Compound; Symmetry; Case; Theory; Theoretical lowest direct bandgap [eV]
Al2BiLaO6; Imm2; under uniaxial strain of +1.5% in the [100] direction; RS-DDH+SOC; 4.961